Computed values

Formula	Symmetry	Method	Result
monoclinic OsC4O4Cl2	C2/c	r2SCAN+rVV10	energy above the hull (EAH) 98 meV/atom; crystal binding energy relative to isolated atoms 5.69 eV per atom; density 3.28 g/cm3; DFT+SOC formation energy -0.827 eV per atom
monoclinic YbGe(PO4)2	C2/c	DFT (r2SCAN)	volume 11.7 A^3/atom
monoclinic Ba2Ir2InSn3	Cm	DFT (r2SCAN)	formation energy -0.58 eV per atom
CePdAl3	I4mm	DFT (r2SCAN)	mean Bader basin volume V_Bader of Ce 22.0 Å^3; mean Bader basin volume V_Bader of Pd 31.9 Å^3; mean Bader basin volume V_Bader of Al 15.2 Å^3